| compound | space group | system | functional | remark | result | lab value |
|---|---|---|---|---|---|---|
| titanium niobium oxide TiNbO4 | - | (100)-oriented film, about 10 Å thick ({110} on the underlying tetragonal axes), with S for the outermost O | AM05 | - | density of states within about 0.2 eV of the Fermi energy 0.523 states/eV per atom; spin polarization around the Fermi energy 13.27 %; maximum local spin moment 0.493 Bohr magnetons | - |
| Hg4S2SeTe | Cm | (010) slab, 4.3 Å film | DFT (LDA) | - | E_vac − E_VBM 5.46 eV | - |
| gallium aluminum nitride GaAlN2 | R3m | (11-20) slab, 9.4 Å film | PBE0@PBE | - | EA 2.96 eV | - |
| SiGe | Pmma | (100) slab, 5.9 Å film, hydrogen-capped | HSEsol | - | E_vac − E_VBM 5.15 eV | - |
| Ga3PAs2 | Pmn2_1 | (100) slab, 4.0 Å film | PBEsol+D3(BJ) | doubtful: it includes the strain energy of another functional's geometry | surface energy σ 0.87 J/m² | - |
| WTiO4 | Cmmm | (010) surface, 6.9 Å film | DFT-PBEsol | - | mean NN distance 1.923 angstrom; distance between the top and bottom atomic planes of the slab 6.546 angstrom; minimum interatomic distance 1.850 angstrom | - |
| TiO2 | P6222 | (11-20) surface, 6.7 Å film | r2SCAN+D3(BJ)-ATM | - | EA 4.00 eV | TiO2 (phase not stated): electron affinity = 4.1 eV |
| Ge5Si3 | P3m1 | - | DFT (LDA) | - | calculated largest eigenvalue gap in the neighborhood of the Fermi level 0.308 eV; calculated energy of the lowest unoccupied state relative to the highest occupied state 0.308 eV | - |
| InGa3Te2SeS | - | sheet | PBE+D3(BJ) | doubtful | EA 4.22 eV | - |
| NbGeSb | P4/nmm | (100) slab, 5.5 Å film | DFT-PBEsol | - | surface energy σ 1.72 J/m² | - |
| lutetium osmium silicide LuOs2Si2 | I4/mmm | - | DFT-PBE | doubtful: it includes the strain energy of another functional's geometry | formation energy -0.66 eV/atom | - |
| TeSe | C2 | - | rVV10 | - | incompressibility 27 GPa | - |
| tantalum vanadium oxide TaVO5 | P2_1/m | (010) slab, 3.7 Å film | DFT-HSE06 | - | calculated energy band gap 3.32 eV | - |
| calcium zinc manganese selenide CaZnMn4Se8 | F-43m | - | DFT-PBEsol | not the ground state | magnetization M 1.14 μ_B/atom | - |
| quartz-type germanium dioxide | - | (0001) slab, 5.7 Å film | DFT-r2SCAN | - | surface energy σ 1.91 J/m² | - |
| Pt2Se3Te | P3m1 | two-dimensional crystal, 1 layer | PBE+D3(BJ) | - | formation energy -0.26 eV/atom | - |